PBEsol predicts that Ca2PtO4 (space group Pbam) has a calculated lowest direct band-gap energy E$_{dir}$ of 1.371 eV.
TASK gives a (100) slab of SrAl$_{2}$Te$_{4}$ (about 12 Å thick (on the ordered crystal's own axes)) a calculated energy gap of 3.13 eV.